Formula  Case  Theory  Remark  Initial-state O 1s core-level binding energy shift relative to the O average in the defect-free film [eV]  Change in the atom's initial-state O 1s binding energy on introducing the defect [eV]
a-In-Ga-O (cation ratio In:Ga = 1:2)  O atom (bonded to 1 In and 2 Ga; 3.35 Å from the defect) at an O vacancy (charge +2; the missing O was bonded to 3 Ga; nearest metals Ga at 2.0 Å, Ga at 2.1 Å, Ga at 2.2 Å, In at 3.2 Å and Ga at 3.7 Å)  r2SCAN  not checked against measurements; a learned potential made the glass; includes a lasting rearrangement of the glass; without the cell's charged background, about 0.2 eV higher per unit of positive charge; with the core hole its sign may differ  0.23  0.06
amorphous indium gallium zinc oxide with an atomic ratio of In:Ga:Zn = 2:1:1  O atom (bonded to 2 In, 1 Ga and 1 Zn; 3.18 Å from the defect) at an O vacancy holding one H (charge -1; as H on metal; the missing O was bonded to 1 Ga and 2 Zn; nearest metals Zn at 1.6 Å, Ga at 1.6 Å, Zn at 2.6 Å, Zn at 2.7 Å and Zn at 3.4 Å)  r2SCAN  not checked against measurements; a learned potential made the glass; it may ionize in a larger cell; metals trap two of the electrons, and in HSE06 such forms are almost never as stable as charge +1; without the cell's charged background, about 0.2 eV higher per unit of positive charge; with the core hole its sign may differ  -0.07  0.01
amorphous In-Ga-Zn oxide (In:Ga:Zn = 1:3:6)  O atom (bonded to 2 Ga and 1 Zn; 2.63 Å from the defect) at an O vacancy holding one H (charge -1; as H on metal; the missing O was bonded to 1 Ga and 3 Zn; nearest metals Zn at 1.5 Å, Ga at 1.7 Å, Zn at 2.0 Å, Zn at 2.3 Å and Ga at 3.5 Å)  r2SCAN  not checked against measurements; a learned potential made the glass; metals trap two of the electrons, and in HSE06 such forms are almost never as stable as charge +1; without the cell's charged background, about 0.2 eV higher per unit of positive charge; with the core hole its sign may differ  0.16  -0.14
amorphous indium gallium zinc oxide with an atomic ratio of In:Ga:Zn = 3:2:1  O atom (neighbours Ga at 1.97 Å (which has 4 O), Zn at 1.99 Å (4 O), In at 2.18 Å (5 O), In at 2.22 Å (6 O); 2.63 Å from the defect) at an O vacancy holding one H (charge +1; as H on metal; the missing O was bonded to 1 In, 1 Ga and 1 Zn; nearest metals Ga at 1.7 Å, In at 2.0 Å, Zn at 3.2 Å, Ga at 3.2 Å and In at 3.7 Å)  r2SCAN  not checked against measurements; a learned potential made the glass; includes a lasting rearrangement of the glass; without the cell's charged background, about 0.2 eV higher per unit of positive charge; with the core hole its sign may differ  0.59  0.56
amorphous indium gallium zinc oxide with an atomic ratio of In:Ga:Zn = 5:1:6  O atom (bonded to 1 In and 3 Zn; 3.14 Å from the defect) (the lower in shift of 2 such) at an O vacancy (charge 0; the missing O was bonded to 1 In, 1 Ga and 2 Zn; nearest metals Ga at 1.4 Å, Zn at 1.6 Å, Zn at 1.7 Å, In at 2.7 Å and Zn at 3.3 Å)  r2SCAN  not checked against measurements; a learned potential made the glass; with the core hole its sign may differ  0.15  0.03
amorphous indium gallium zinc oxide with an atomic ratio of In:Ga:Zn = 5:1:3  O atom (bonded to 1 Ga and 3 Zn; 2.76 Å from the defect) at an O vacancy (charge 0; the missing O was bonded to 1 In, 1 Ga and 1 Zn; nearest metals Ga at 1.4 Å, Zn at 1.6 Å, In at 2.1 Å, Zn at 3.3 Å and Zn at 3.4 Å)  r2SCAN  not checked against measurements; a learned potential made the glass; with the core hole its sign may differ  0.30  -0.04
amorphous Ga-Zn oxide (Ga:Zn = 1:5)  O atom (bonded to 1 Ga and 3 Zn; 3.40 Å from the defect) at an O vacancy (charge 0; the missing O was bonded to 4 Zn; nearest metals Zn at 1.6 Å, Zn at 1.7 Å, Zn at 1.9 Å, Zn at 2.4 Å and Zn at 3.1 Å)  r2SCAN  not checked against measurements; a learned potential made the glass; with the core hole its sign may differ  -0.13  -0.35
amorphous In-Ga-Zn oxide (In:Ga:Zn = 1:4:1)  O atom (bonded to 3 Ga; 3.06 Å from the defect) at an O vacancy (charge 0; the missing O was bonded to 1 In and 3 Ga; nearest metals Ga at 1.5 Å, Ga at 2.0 Å, Ga at 2.4 Å, In at 2.5 Å and Ga at 3.2 Å)  r2SCAN  not checked against measurements; a learned potential made the glass; with the core hole its sign may differ  0.64  0.14
a-In-Ga-O (cation ratio In:Ga = 1:5)  O atom (bonded to 1 In and 2 Ga; 2.74 Å from the defect) at an O vacancy holding one H (charge +1; as H on metal; the missing O was bonded to 1 In and 2 Ga; nearest metals Ga at 1.9 Å, Ga at 2.1 Å, In at 2.2 Å, Ga at 3.6 Å and Ga at 3.6 Å)  r2SCAN  not checked against measurements; a learned potential made the glass; without the cell's charged background, about 0.2 eV higher per unit of positive charge; with the core hole its sign may differ  0.27  0.17
amorphous Ga-Zn oxide (Ga:Zn = 2:1)  O atom (bonded to 2 Ga and 2 Zn; 2.72 Å from the defect) at an O vacancy (charge 0; the missing O was bonded to 2 Ga and 1 Zn; nearest metals Ga at 1.5 Å, Ga at 1.5 Å, Zn at 2.3 Å, Ga at 2.9 Å and Ga at 3.3 Å)  r2SCAN  not checked against measurements; a learned potential made the glass; with the core hole its sign may differ  -0.01  0.05
amorphous indium gallium zinc oxide with an atomic ratio of In:Ga:Zn = 2:1:3  O atom (bonded to 4 In; 3.07 Å from the defect) at interstitial H (charge -1; as a hydroxyl; nearest metals Zn at 2.5 Å, Zn at 2.6 Å, Zn at 2.6 Å, Ga at 2.7 Å and In at 2.7 Å)  r2SCAN  not checked against measurements; a learned potential made the glass; it may ionize in a larger cell; metals trap two of the electrons, and in HSE06 such forms are almost never as stable as charge +1; without the cell's charged background, about 0.2 eV higher per unit of positive charge; with the core hole its sign may differ  -0.15  -0.18
a-Ga-Zn-O (cation ratio Ga:Zn = 5:1)  O atom (bonded to 3 Ga; 3.91 Å from the defect) at interstitial H (charge -1; as H on metal; nearest metals Ga at 1.7 Å, Zn at 1.7 Å, Ga at 3.0 Å, Ga at 3.1 Å and Ga at 3.2 Å)  r2SCAN  not checked against measurements; a learned potential made the glass; usually not the lowest form at this charge; includes a lasting rearrangement of the glass; without the cell's charged background, about 0.2 eV higher per unit of positive charge; with the core hole its sign may differ  0.17  -0.10